At the DFT (r2SCAN) level, C$_{12}$H$_{12}$O$_4$ (C2/m) (at 4.5 GPa) shows a calculated electronic band gap of 4.61 eV.
According to hybrid DFT (HSE06), Ag8SbP2 (C2/m) has a calculated electronic band gap of 0.00 eV.
According to HSE03, Co$_2$CrGaO$_6$ (R3) (+0.8% biaxial strain parallel to (0001)) has a calculated electronic band gap of 2.52 eV.
According to DFT (r2SCAN), Ta3WB3 (R3m) (+0.75% uniaxial strain along [0001]) has a calculated electronic band gap of 0.00 eV.
According to hybrid DFT (HSE06), ScGe$_2$BiTe$_5$ (P3m1) has a calculated electronic band gap of 0.94 eV.
According to N12, LaLiCu$_2$Ni$_2$ (P-3m1) (+2% biaxial strain in (10-10), no Poisson relaxation) has a calculated electronic band gap of 0.00 eV.
According to DFT-PBEsol, Sr$_2$NiReO$_6$ (Fm-3m) has a calculated electronic band gap of 0.00 eV.
According to WC, SrSc2HfO6 (P4/mmm) has a calculated electronic band gap of 1.72 eV.